DFT results

Formula, Symmetry, System, Method, Remark, Result
c-Si, -, "point defect Be(Si), charge -1, spin 1/2, about C3v symmetry, nucleus: Si with 1 Be at 2.20 Å and 3 Si at 2.35 to 2.37 Å, 3.65 Å from the atom with the most spin, mean of 3 alike", DD-PBE0 on HSE06 geometries, probably depends on the cell's size, Voronoi spin population of the atom 0.023 electrons
reaction CHNH* → CH* + NH* on Mo/Si-terminated tetragonal MoSi2(110), -, -, RPBE//rev-vdW-DF2, not checked against measurements, "reaction energy relative to isolated adsorbed species, without coadsorbate interactions -0.96 eV"
cubic IrAl, Pm-3m, point defect Ni(Al), PBEsol + defect scattering theory, not checked against measurements; may not be converged with the cell's size; spin-orbit coupling would change it; it's magnetic in only some functionals, dilute-limit defect resistivity per at.% 24.9 μΩ cm per at.%
"disordered RuO2 layer on Ru(0001), with 3.8 OH per nm² (a model of ruthenium's native oxide)", -, "reaction OH* + Hacac → acac* + H2O (Hacac = acetylacetone (enol)), 1.57 nm² cell", r²SCAN+rVV10, an unconfirmed saddle; one patch of a glass that a learned potential made, "qB(reacting H, TS) from Bader charge analysis 0.67 e"